Computed values

DFT-r2SCAN gives Cd₂Te₃O₈ (C2) a formation energy of -1.16 eV/atom.